{"compound": "α-cristobalite SiO₂(101) with a single-silanol density of 4.9 nm⁻²", "system": "band of the umbrella of CH3 bonded to C (mixed with the bend of CH bonded to two C and Ru; C-C stretch of CH bonded to two C and Ru; 2 modes per cell) at the reacting site before the step O-Ru(EtCp)* + N2H4 → O-Ru(NHNH2)* + EtCpH (earlier: Ru(EtCp)(dmpd) binds at O-H and loses dmpd as Hdmpd; dmpd = 2,4-dimethylpentadienyl), 1.6 nm² cell", "method": "r²SCAN+rVV10", "remark": "not checked against measurements", "out-of-plane IR intensity per cell [km/mol]": 0.1}